Simulation summary

Formula; Space group; System; Functional; Remark; Result
intermetallic TaMnFe; Imma, no. 74; -; r2SCAN meta-GGA; -; average DOS within approximately ±0.4 eV of the Fermi level 1.336 states/eV per atom
A15 V3Sn; Pm-3n; -; r2SCAN meta-GGA; -; average DOS within approximately ±0.4 eV of the Fermi level 1.275 states/eV per atom
ordered Hf0.5Zr0.5Te0.5Se0.5; Pm, no. 6; 2 + 2 superlattice; r2SCAN meta-GGA; -; average DOS within approximately ±0.4 eV of the Fermi level 0.361 states/eV per atom
intermetallic Pt5Ru; Cmmm, no. 65; -; revTPSS; -; average DOS within approximately ±0.4 eV of the Fermi level 1.460 states/eV per atom
intermetallic NbRuCoPt; Pmmm, no. 47; -; revTPSS; -; average DOS within approximately ±0.4 eV of the Fermi level 0.746 states/eV per atom
palladium zinc oxide (PdZnO2); R-3m, no. 166; -; r2SCAN meta-GGA; -; average DOS within approximately ±0.4 eV of the Fermi level 0.612 states/eV per atom
ordered Pd2AgAl0.5Ga0.5; Pmmm, no. 47; 1 + 1 superlattice; r2SCAN meta-GGA; -; average DOS within approximately ±0.4 eV of the Fermi level 0.280 states/eV per atom
ordered Mo0.25W0.75; Immm, no. 71; -; HSE06 hybrid DFT; -; average DOS within approximately ±0.4 eV of the Fermi level 0.364 states/eV per atom
ordered Mg0.5Cd0.5Te0.5Se0.5; P4mm, no. 99; 2 + 2 superlattice; HSE06 hybrid DFT; -; average DOS within approximately ±0.4 eV of the Fermi level 0.073 states/eV per atom
PtSn4-type IrSn4; -; -; DFT-LDA; -; average DOS within approximately ±0.4 eV of the Fermi level 0.374 states/eV per atom
Ca2LaGeN; P4/mmm, no. 123; -; r2SCAN meta-GGA; -; average DOS within approximately ±0.4 eV of the Fermi level 0.059 states/eV per atom
intermetallic NbPd2; Immm, no. 71; -; TPSS; -; average DOS within approximately ±0.4 eV of the Fermi level 0.634 states/eV per atom
intermetallic Y3Ru2Zn; P4/mmm, no. 123; -; MS1; doubtful: the average over energy may be far from the value at the Fermi level itself, and can even change the other way; average DOS within approximately ±0.4 eV of the Fermi level 0.603 states/eV per atom
hcp In; -; -; HSE06 hybrid DFT; -; average DOS within approximately ±0.4 eV of the Fermi level 0.420 states/eV per atom
intermetallic Nb5V5Pd2; Pmmm, no. 47; 1 + 1 superlattice; OFR2; -; average DOS within approximately ±0.4 eV of the Fermi level 1.161 states/eV per atom
lanthanum iron ruthenium germanide (La2FeRuGe2); P-4m2, no. 115; 1 + 1 superlattice; r2SCAN meta-GGA; -; "average DOS within approximately ±0.4 eV of the Fermi level 0.750 states/eV per atom; Voigt–Reuss–Hill shear modulus 35.57 GPa; VRH Young's modulus 91.20 GPa; isotropic Poisson ratio (VRH) 0.282; speed of sound (longitudinal, polycrystalline) 3.956 km/s; polycrystalline transverse sound velocity 2.180 km/s"
D022 TaAl3; -; -; WC; -; average DOS within approximately ±0.4 eV of the Fermi level 0.193 states/eV per atom
intermetallic Fe3Ir4Cu; P4/mmm, no. 123; -; MS-B86bl; not the ground state; "average DOS within approximately ±0.4 eV of the Fermi level 0.983 states/eV per atom; spin polarization near the Fermi level 0.64 %; largest local magnetic moment (spin contribution) 2.666 μB"
BaPtGaSn2; I4mm; -; DFT-LDA; -; average DOS within approximately ±0.4 eV of the Fermi level 0.382 states/eV per atom
yttrium titanium oxide (Y3TiO); Pm-3m, no. 221; -; BEEF-vdW; doubtful: the run may have ended in a false, metastable or unconverged electronic or spin state; "average DOS within approximately ±0.4 eV of the Fermi level 1.263 states/eV per atom; largest local magnetic moment (spin contribution) 0.001 μB"
HfZrI4Cl2; Pm; 2 + 2 superlattice; optPBE-vdW; doubtful: the cells may differ in a second way, such as a distortion that only some of them made, so their differences needn't come from the stated change; average DOS within approximately ±0.4 eV of the Fermi level 0.415 states/eV per atom
ordered ZrMo0.5W0.5Se4; Pm, no. 6; 2 + 2 superlattice; HSE06+D3(BJ); -; average DOS within approximately ±0.4 eV of the Fermi level 0.337 states/eV per atom
tantalum molybdenum ruthenium silicide (TaMoRu2Si2); Pmm2, no. 25; 1 + 1 superlattice; r2SCAN meta-GGA; -; average DOS within approximately ±0.4 eV of the Fermi level 0.477 states/eV per atom
ordered Hf2In0.5Ga0.5; C2/m, no. 12; -; DFT (PBEsol); -; average DOS within approximately ±0.4 eV of the Fermi level 0.531 states/eV per atom
nickel tin antimonide (NiSnSb2); P3m1, no. 156; -; rSCAN; -; average DOS within approximately ±0.4 eV of the Fermi level 0.568 states/eV per atom
AgCu2I2Br2; Cmm2, no. 35; 1 + 1 superlattice; DFT-LDA; doubtful: the average over energy may be far from the value at the Fermi level itself, and can even change the other way; average DOS within approximately ±0.4 eV of the Fermi level 0.790 states/eV per atom
intermetallic Hf2OsAl3; P63/mmc, no. 194; -; optB88-vdW; -; average DOS within approximately ±0.4 eV of the Fermi level 0.649 states/eV per atom
ordered NbAl0.5Ga0.5; P2/c, no. 13; 2 + 2 superlattice; r2SCAN meta-GGA; -; average DOS within approximately ±0.4 eV of the Fermi level 0.337 states/eV per atom
ordered Ca2Pt2Zn0.5Cd0.5; Pmmm, no. 47; 1 + 1 superlattice; r2SCAN+SOC; -; average DOS within approximately ±0.4 eV of the Fermi level 0.369 states/eV per atom
Cr2Co2AlGa; Aem2; 2 + 2 superlattice; DFT (PBEsol); -; "average DOS within approximately ±0.4 eV of the Fermi level 0.914 states/eV per atom; spin polarization near the Fermi level 2.95 %; largest local magnetic moment (spin contribution) 0.115 μB"
rubidium titanium chloride (Rb2TiCl5); P4/mmm, no. 123; -; DFT (PBEsol); -; "average DOS within approximately ±0.4 eV of the Fermi level 0.361 states/eV per atom; spin polarization near the Fermi level 93.38 %; largest local magnetic moment (spin contribution) 0.733 μB"
ordered Hf0.5Ti0.5Fe2Al; P4/mmm, no. 123; 1 + 1 superlattice; TASK; doubtful; "average DOS within approximately ±0.4 eV of the Fermi level 0.836 states/eV per atom; spin polarization near the Fermi level -47.42 %; largest local magnetic moment (spin contribution) 2.414 μB"